LiBa2TiN3 (space group P4/nmm, #129); r2SCAN meta-GGA; density: 5.33 g/cm³; cohesive energy: 4.56 eV/atom; states at Fermi level: 0.03 per eV per atom
BeB2C4 (space group Cm, #8); r2SCAN meta-GGA; density: 2.30 g/cm³; cohesive energy: 6.67 eV/atom
LuSc3N4 (space group Pm-3m, #221); r2SCAN meta-GGA; density: 6.39 g/cm³; energy above competing phases: 26 meV/atom; cohesive energy: 6.57 eV/atom
BaMgSi (space group I4_1md, #109); r2SCAN meta-GGA; density: 3.44 g/cm³; energy above competing phases: 161 meV/atom; cohesive energy: 3.12 eV/atom; vs lab value: BaMgSi (anti-PbFCl type, P4/nmm): density 3.76 g/cm³ (from cell volume, X-ray)
GdTiSi2 (space group Pmn21); DFT (PBE); density: 5.88 g/cm³; energy above competing phases: 97 meV/atom; cohesive energy: 5.22 eV/atom; states at Fermi level: 0.64 per eV per atom
BaSeO4 (space group Cmcm, #63); r2SCAN meta-GGA; density: 4.23 g/cm³; energy above competing phases: 35 meV/atom; cohesive energy: 4.49 eV/atom
Cs2TlBiF6 (space group Fm-3m, #225); r2SCAN+rVV10; density: 5.76 g/cm³; energy above competing phases: 41 meV/atom; cohesive energy: 3.81 eV/atom
MgMnAs (space group P-62m, #189); r2SCAN meta-GGA; density: 5.03 g/cm³; cohesive energy: 3.04 eV/atom; states at Fermi level: 0.436 per eV per atom
GdYS3 (space group Cmcm, #63); r2SCAN+rVV10; density: 4.97 g/cm³; energy above competing phases: 18 meV/atom; cohesive energy: 5.96 eV/atom
PtAu8In (space group Cmmm); r2SCAN meta-GGA; density: 17.86 g/cm³; energy above competing phases: 28 meV/atom; cohesive energy: 3.64 eV/atom; states at Fermi level: 0.28 per eV per atom
NaSrP (space group P-62m, #189); r2SCAN meta-GGA; density: 3.10 g/cm³; energy above competing phases: -82 meV/atom; cohesive energy: 3.08 eV/atom
ScAlSi2O7 (space group C2); r2SCAN meta-GGA; density: 3.48 g/cm³; energy above competing phases: 34 meV/atom; cohesive energy: 6.61 eV/atom